DFT results

DFT-LDA gives O_C in orthorhombic Ge2Si5C (Amm2) (1/4 substitution) a density of states within about 0.4 eV of the Fermi level of 0.193 states/eV per atom.
r2SCAN meta-GGA gives Pd substituting for Au (12-fold site) in Au4AgCu2 (Pbam) (1 in 16) a density of states within about 0.4 eV of the Fermi level of 0.298 states/eV per atom.
GGA-PBEsol gives Si_Al in hexagonal Zr-Al-Sn compound Zr5AlSn3 (P63/mcm) (1/4 substitution) a density of states within about 0.4 eV of the Fermi level of 0.638 states/eV per atom.
HSE06 hybrid DFT gives monoclinic titanium vanadium tungsten silicide (TiV2WSi2) (Pm) a density of states within about 0.4 eV of the Fermi level of 0.462 states/eV per atom.
r2SCAN+rVV10 predicts that neutral v_Ti in tetragonal cobalt titanium silicide (CoTi2Si2) (P4/mbm) (simulation box of 30 atoms) has a density of states within about 0.4 eV of the Fermi level of 0.528 states/eV per atom.
HSE06 hybrid DFT predicts that neutral v_Si in tetragonal platinum aluminum silicide (PtAl4Si) (P4/mmm) (simulation box of 24 atoms) has a density of states within about 0.4 eV of the Fermi level of 0.249 states/eV per atom.
GGA-PBEsol gives monoclinic zirconium titanium nitride (ZrTi2N3) (C2/m) a density of states within about 0.4 eV of the Fermi level of 0.396 states/eV per atom.
HSE06 hybrid DFT gives monoclinic scandium zinc selenide (Sc6ZnSe5) (C2/m) a density of states within about 0.4 eV of the Fermi level of 0.302 states/eV per atom.
r2SCAN meta-GGA gives La3Pd4Ge4 (C2/m) a density of states within about 0.4 eV of the Fermi level of 0.614 states/eV per atom.
vdW-DF-cx predicts that neutral v_O in trigonal yttrium indium oxide (Y9In3O2) (P-3m1) (simulation box of 28 atoms) has a density of states within about 0.4 eV of the Fermi level of 0.885 states/eV per atom.
HSE03+SOC gives a neutral Al vacancy in PtAlO4 (I41md) (24-atom cell) a density of states within about 0.4 eV of the Fermi level of 0.297 states/eV per atom.
SOGGA gives a neutral Mo vacancy in Nb2MoRu (P4/mmm) (32-atom cell) a density of states within about 0.4 eV of the Fermi level of 0.598 states/eV per atom.